Calculated properties

Q: What does PBE+D3(BJ) give for SnNbS$_{2}$Se$_{2}$ (space group #10) (-2.4% biaxial strain in (100), no Poisson relaxation)?
A: The density of states within about 0.2 eV of the Fermi level is 0.438 states/eV per atom and the mean in-plane stress, positive in tension is -3.820 GPa.

Q: What does revTPSS give for Zr$_{4}$C$_{3}$N (space group #166)?
A: The computed band gap is 0.00 eV.

Task: estimate the r²SCAN result for Al$_{2}$NiMo (space group #225).
Answer: volume 13.5 Å³ per atom

Q: What does SevenNet-0 (machine-learned potential) give for NbZrSrBaO$_{6}$ (space group #99)?
A: The elastic constant C44 is 55.41 GPa.